We ran r2SCAN+rVV10 on Ba4 O1 Rb1 Sb3 (I4/mcm, no. 140) and found that its energy above the convex hull is 0.0 meV atom⁻¹, its cohesive energy (E_coh) is 3.90 eV per atom, its D_calc is 5.11 g/cm3 and its spin-orbit-corrected formation energy per atom is -1.568 eV per atom.
We ran r²SCAN on Ag9 Bi1 In2 (P4/mmm, no. 123) and found that its density of states at the Fermi level is 0.28 per eV per atom.